Simulation summary

r2SCAN predicts that tetragonal barium lead tin oxide (BaPbSn$_{2}$O$_{6}$) (P4/mmm, No. 123) has a conduction-band effective mass of 0.25 mₑ.
BLYP gives Ag2CuSn (P3m1) (remark: doubtful: it includes the strain energy of another functional's geometry) an E$_{form}$ of 0.24 eV per atom.
LDA predicts that cubic tellurium (Pm$\bar{3}$m, No. 221) (remark: doubtful: it includes the strain energy of another functional's geometry) has a relative total energy (P3221 phase taken as zero) of 16.08 meV per atom.
PET-MAD-S 1.6 (machine-learned potential) predicts that cubic lanthanum palladium selenide (LaPd$_{3}$Se$_{4}$) (Pm$\bar{3}$n, No. 223) (-1.5% (110) biaxial strain) has a strain energy per atom of 3.336 meV per atom and a mean in-plane stress σ$_{∥}$ (positive = tensile) of -1.642 GPa.
PBEsol gives corundum V2O3 (R-3c) (+2.4% uniaxial strain along [0001]) a magnetization M of 0.43 Bohr magnetons per atom.
PET-OMat-S (machine-learned potential) predicts that rhombohedral scandium nickel tin sulfide (Sc$_{2}$Ni$_{2}$SnS) (R3m, No. 160) (+1% (0001) biaxial strain) has a volume per atom of 17.8 Å3/atom.
r2SCAN predicts that rhombohedral Ti$_{2}$Ru$_{4}$PtAl$_{3}$ intermetallic (R3m, No. 160) (-1.5% axial strain in the [0001] direction) has a density of states N(E) averaged over approximately E$_{F}$ ± 0.2 eV of 0.318 states/eV per atom, a strain energy per atom of 3.162 meV per atom and a stress along the uniaxial loading direction (positive for tension) of -4.681 GPa.
SCAN predicts that tetragonal lanthanum aluminate (I4/mcm, No. 140) (remark: doubtful: it includes the strain energy of another functional's geometry) has a relative total energy (R$\bar{3}$c phase taken as zero) of 0.35 meV per atom.